First-principles data

r2SCAN+rVV10 with HSE06 band edges run on chalcopyrite AgInTe2, In-on-Ag antisite defect, in the growth that favours it most (remark: further charges may be stable) finished: formation energy E_f of the defect with charge +2 for a Fermi level at the top of the valence band = -0.38 eV, formation energy E_f of the defect with charge 0 for a Fermi level at the top of the valence band = 1.23 eV
r2SCAN with HSE06 band edges run on Al11O15N in P1, interstitial H, in the growth that favours it most (remark: further charges may be stable) finished: formation energy E_f of the defect with charge +1 for a Fermi level at the top of the valence band = -2.02 eV, formation energy E_f of the defect with charge -1 for a Fermi level at the top of the valence band = 6.48 eV